* Hf3RhPd2Al3 (P-62m): PET-OMAD-S (machine-learned potential) (remark: without LO-TO splitting) highest optical phonon frequency at Γ 313 cm-1
* Rb2TaCl6 (Fm-3m): PET-MAD-S 1.6 (machine-learned potential) (remark: without LO-TO splitting) highest optical phonon frequency at Γ 344 cm-1
* MgMnZn6 (Amm2): PET-OMat-S (machine-learned potential) (remark: doubtful: it relaxed to a cell whose proportions differ from the given one's by over 8%; without LO-TO splitting) highest optical phonon frequency at Γ 277 cm-1
* SrPd2In (P6_3/mmc): PET-OMat-S (machine-learned potential) (remark: without LO-TO splitting) highest optical phonon frequency at Γ 171 cm-1